Within ωB97M-V//ωB97X-D3(BJ), the gas-phase dissociation PI3⁻ → PI2 + I⁻ (remark: not checked against measurements) is found to have an energy change on dissociation at 0 K of 0.84 eV. Within r2SCAN+rVV10, Hf0.5Zr0.5O2 (Pca2₁) ((101) film, equibiaxial strain +2%, one SQS realization, cell contents Hf16Zr16O64) (remark: not checked against measurements) is found to have a ⟨ε^S⟩, static relative permittivity of 25.3, an out-of-plane static relative permittivity of the film, strain-clamped of 22.9, a mean electronic dielectric constant of 4.90, an εa at fixed strain (static, long axis) of 20.9, a static dielectric tensor component ε22 at constant strain of 28.6 and a low-frequency dielectric constant along [001], the polar axis, at constant strain of 26.5. Within PBE0-D3(BJ)//ωB97X-D3(BJ), the abstraction reaction SiH2I2 + OH → SiHI2 + H2O in the gas phase is found to have a heat of reaction ΔH at 298 K of -133.8 kJ/mol. H2S on an initially clean (110) surface of InP (coverage 0.68 × 10¹⁴ cm⁻², molecular state) was studied in ωB97M-V//r2SCAN+rVV10 (remark: the same calculation in r2SCAN+rVV10 missed its lab check), where its adsorption energy E_ads (negative = exothermic) equals -0.79 eV. A Si atom (in C6H18N3Si; bonded to 3 N, and to O of the surface) of reacted SiH(NMe2)3 (split into C6H18N3Si (on O and Zn) and H (on Ga)) on bare amorphous InGaZnO4 substrate (θ = 0.86 nm⁻²) was studied in r2SCAN on r2SCAN+rVV10 geometries (remark: one small patch, and a learned potential made the glass; other products may be lower), where its ground-state q_Bader(Si) equals 3.10 e, its QTAIM charge of Si in the presence of the core hole, including the hole's charge equals 3.09 e and its Bader electrons gained by the adsorbate upon core-hole creation (overestimates the charge transfer) equals 0.27. the gas-phase dissociation SnF(NH2)2 → SnF(NH2) + NH2 was studied in PBE0-D3(BJ)//ωB97X-D3(BJ) (remark: not checked against measurements), where its dissociation energy at 0 K equals 1.17 eV. The (Vac_Hf–Vac_O) defect complex in HfO2 (Pca21) (charge -3, spin 1/2, on the O site with 3 Hf at a mean 2.10 Å, about C1 symmetry, nucleus: O with 4 Hf at 2.07 to 2.25 Å, 5.41 Å from the atom with the most spin) was studied in r2SCAN on HSE06 geometries (remark: the electron may be partly the host's own), where its electric quadrupole interaction constant eQV_zz/h of O-17 equals -1.27 MHz and its ∫(ρ↑ − ρ↓) dV over the atom's Voronoi cell equals 0.015 electrons. Within DFT (r2SCAN), C migration by the vacancy mechanism in diamond cubic Si (Fd-3m) (path: the lowest for long-range travel, on Si's site, paired with a vacancy of Si, charge 0) (remark: a change of spin could lower the barrier; a rival form or path lies close; this method missed its lab check) is found to have a minimum eigenvalue of ΔPij = Pij(saddle) − ⟨Pij(ground state)⟩, averaged over orientations, P being the elastic dipole tensor (positive for expansion) of -5.4 eV, a ΔP2 (ΔP1 ≤ ΔP2 ≤ ΔP3), principal values of the saddle-point elastic dipole minus the orientation-averaged ground-state dipole, positive = expansive of -3.6 eV and a highest principal value of the activation elastic dipole tensor (saddle point minus orientation-averaged ground state, positive for expansion) of 13.7 eV. Within ωB97M-V/SMD//B3LYP-D4, Ge(GeH3)3–GeH3 in aqueous solution (before reaction begins at the bond denoted by the dash) is found to have a Wiberg bond index (WBI) for the Ge-Ge bond to the departing group of 0.98, a central Ge atomic charge (IAO) of -0.10 e, a charge of the departing Ge atom in the intrinsic atomic orbital basis of 0.29 e, an E(HOMO) of -9.221 eV and a lowest virtual orbital energy εL (possibly a diffuse state) of 1.117 eV. Within r2SCAN ΔSCF on r2SCAN+rVV10 geometries, an F atom (bonded to Si of the surface) of reacted XeF2 (split into Xe (with no bond to the surface), F (on Si) and CH3F (with CH3 from the slab, with no bond to the surface)) on α-cristobalite SiO2(101) with OSiMe3 and OH coverages of 2.4 and 2.4 nm⁻² (θ = 0.61 nm⁻²) (remark: its lab check passed, but had no case like this; one of several forms of this termination; other products may be lower) is found to have a F 1s core-level binding energy (CLBE, from the surface's pre-adsorption vacuum level, aligned to one measured peak) of 691.24 eV. Within PBE0-D3(BJ)//ωB97X-D3(BJ), gaseous InH2(PH3) (name: dihydrido(phosphine)indium) (remark: not checked against measurements) is found to have a vertical IE of 6.67 eV, an adiabatic ionization energy of 5.84 eV, a vertical EA of 0.64 eV, an EA_adiab of 1.16 eV and a VDE (anion) of 1.63 eV. The reaction Al-O + CH3OH → Al-OCH3 + H-O of one molecule with one Al-O bond in Al2O3 (amorphous) (one 1.72 Å bond screened for low product energy, nearest neighbours 4 O for the attacked Al and 3 Al for the leaving O, whose remaining bonds lie 127° and 148° from this one) was studied in PBE0-D3(BJ) on r2SCAN+rVV10 geometries (remark: a learned potential made the glass), where its calculated band gap at Γ of the host cell before the molecule is added equals 6.23 eV. Vanadium (V, which isn't a vacancy) on Si's site in beta-Si3N4 (P63/m) (charge +1, atom: N with 2 Si at 1.77 Å and 1 V at 1.80 Å, 1.8 Å from the defect) was studied in PBEsol ΔSCF on r2SCAN geometries (remark: such values missed their lab check; less sure, as charge may have moved towards the hole), where its ΔEB(N 1s) relative to the same site in the perfect lattice equals 0.68 eV and its N 1s XPS chemical shift vs. the mean of all nitrogen sites in the defect-free crystal equals 0.78 eV. Within optB88-vdW//rev-vdW-DF2, the bond scission of adsorbed BN(CH3)2 that gives N(CH3)2* and B* on molybdenum (111) (remark: not checked against measurements) is found to have a ΔrE for separately adsorbed species of 0.26 eV. W in place of one Si atom 0.4 Å below the Sc-terminated ScSi(010) surface (axes c < a < b) was studied in rev-vdW-DF2 (remark: this method missed its lab check on pure metals; reference state: run without spin, though it may be magnetic), where its impurity segregation energy, E(this site) − E(same site type 5.4 Å deep) equals -0.15 eV. Within CCSD(T)//ωB97X-D3(BJ), the homogeneous gas-phase protolytic reaction between MoCl5 and HI producing MoCl4I and HCl (remark: the same calculation in ωB97M-V missed its lab check on transition metals' reaction enthalpies) is found to have a heat of reaction ΔH at 298 K of -19.3 kJ/mol. Within rev-vdW-DF2, Cu(CH3N(CH3)CH2CH(CH2)O) adsorbed on Al-terminated θ-CuAl2(001) is found to have a d_min(Cu_ads-Cu_surf) of 2.35 Å, a d(Cu_ads–Al_surf), shortest of 2.54 Å, a d(C_ads–Al_surf), shortest of 2.05 Å, a d(O_ads–Al_surf), shortest of 1.87 Å, a r_max(C–C), adsorbate-internal bonds of 1.53 Å and a C–O bond length in the adsorbate of 1.48 Å. gaseous Ir(C2H4) (name: (ethylene)iridium) was studied in r2SCAN-D4//ωB97X-D3(BJ) (remark: not checked against measurements; a ground state's spin is unsure), where its EA_adiab equals 0.76 eV and its VDE (anion) equals 0.75 eV. an isolated neutral Cs–Ta atom pair (zero of energy at infinitely separated atoms, lowest electronic state obtained) was studied in scalar-relativistic CCSD(T) (remark: not checked against measurements; lacks spin-orbit coupling, which matters here), where its energy relative to the separated atoms at R = 2.4 Å equals 1.039 eV, its energy relative to the separated atoms at R = 2.6 Å equals 0.156 eV and its energy relative to the separated atoms at R = 2.8 Å equals -0.318 eV. an isolated pair of neutral He and Tl atoms (lowest electronic state found, relative to the separate atoms) was studied in scalar-relativistic LDA (remark: not checked against measurements; lacks spin-orbit coupling, which matters here), where its energy relative to the separated atoms at R = 0.6 Å equals 162.3 eV, its energy relative to the separated atoms at R = 0.7 Å equals 98.65 eV, its energy relative to the separated atoms at R = 0.8 Å equals 62.23 eV, its energy relative to the separated atoms at R = 0.9 Å equals 40.09 eV, its energy relative to the separated atoms at R = 1 Å equals 26.17 eV and its energy relative to the separated atoms at R = 1.1 Å equals 17.25 eV. F_As in zinc blende InAs (1×10²⁰ cm⁻³ defects in the +2 charge state, F displaced from the lattice site on relaxation, without phonon–carrier scattering) was studied in PBEsol (partly with r2SCAN force constants) + T-matrix and Boltzmann transport (remark: the same calculation in r2SCAN missed its lab check on dopants that give free carriers; the defect's scattering is probably a little low; the host's gap nearly or wholly closes in this functional; rough, as a distortion around the defect is nearly unstable), where its phonon thermal conductivity degradation (T = 300 K) equals 66 % and its Δ(1/κ) at 300 K equals 92 m K/kW. Pca2₁ Hf0.5Zr0.5O2 with 6.25% Gd on cation sites, compensated by vacancies on 1.56% of O sites ((111) film, equibiaxial strain +3%, one SQS realization, cell contents Hf15Zr15Gd2O63) was studied in DFT (r2SCAN) (remark: not checked against measurements; the polar phase is strongly distorted), where its ⟨ε^S⟩, static relative permittivity equals 32.4, its out-of-plane static relative permittivity of the film, strain-clamped equals 31.4, its mean electronic dielectric constant equals 4.77, its εa at fixed strain (static, long axis) equals 21.9, its static dielectric tensor component ε22 at constant strain equals 33.3 and its low-frequency dielectric constant along [001], the polar axis, at constant strain equals 42.1. Within a collision-limit estimate on ωB97M(2)//PBE0-D3(BJ), the gas-phase reaction ZnHEt → ZnEt + H (remark: not checked against measurements) is found to have an upper-limit estimate of log10(k∞ / s⁻¹) at T = 200 °C of -19.6, an upper-limit estimate of log10(k∞ / s⁻¹) at T = 300 °C of -13.3 and an upper-limit estimate of log10(k∞ / s⁻¹) at T = 400 °C of -8.8. An O atom (bonded to 1 Ga and 2 Zn; 3.54 Å from the defect) at interstitial H (charge -1; as a hydroxyl; nearest metals Zn at 2.5 Å, Zn at 2.7 Å, Zn at 2.8 Å, Ga at 2.9 Å and Ga at 3.0 Å) in amorphous Ga-Zn oxide (Ga:Zn = 1:2) was studied in DFT (r2SCAN) (remark: such values missed their lab check; a learned potential made the glass; it may ionize in a larger cell; metals trap two of the electrons, and in HSE06 such forms are almost never as stable as charge +1), where its C_Q(¹⁷O) equals 2.60 MHz and its electric field gradient asymmetry parameter equals 0.65.